Calculated properties

Calculations on Mn6Ru2Ag (I4/mmm) with r2SCAN meta-GGA yield a formation energy of -0.09 eV per atom.
With DFT (PBE), we obtain for barium monoferrite (I422) a formation energy of -1.70 eV per atom.
Calculations on LiLaEuCd (F4̄3m) with r2SCAN meta-GGA yield a formation energy of -0.17 eV per atom.
Calculations on Sr₂ScOsO₆ (I4/m) with r2SCAN meta-GGA yield a formation energy of -2.79 eV per atom.
Calculations on CsRb₂Au₃Te₃ (R3̄c) with r2SCAN+rVV10 yield a formation energy of -0.73 eV per atom.
With r2SCAN+rVV10, we obtain for K₂Lu₅Au₃O₁₀ (R3m) a formation energy of -2.69 eV per atom.
Calculations on Ti₂GeO₆ (P4₂/mnm) with r2SCAN meta-GGA yield a formation energy of -2.79 eV per atom.
Calculations on Y₂Ir₃Si₅ (Ibam) with DFT (PBE) yield a formation energy of -0.98 eV per atom.
Calculations on Fr₂Ac₃SbPo₄ (R3̄m) with r2SCAN+rVV10 yield a formation energy of -1.49 eV per atom.
With r2SCAN meta-GGA, we obtain for Ca₂PbIrO₆ (R3) a formation energy of -1.93 eV per atom.
Calculations on LaCrO₄F (Pnma) with BEEF-vdW yield a formation energy of -2.78 eV per atom.
With r2SCAN+rVV10, we obtain for K₂ZnS₂ (Ibam) a formation energy of -1.27 eV per atom.